[LC-ωPBE-D3(BJ)/SMD//B3LYP-D4] acid-hydrolytic rupture of the Si–N linkage of Si(NH2)2F-N(SiH3)2 (a molecular model of silicon nitride) by H3O⁺ in aqueous media, 3 additional explicit H₂O, etchant at 1 mol L⁻¹, associative reaction path (remark: this method missed its lab check; in ωB97M-V/SMD it lies below a neighboring minimum, so is no barrier from that side): Gibbs free energy of TS3 (2 H transfers) relative to the separated reactants at 25 °C = -6.9 kJ/mol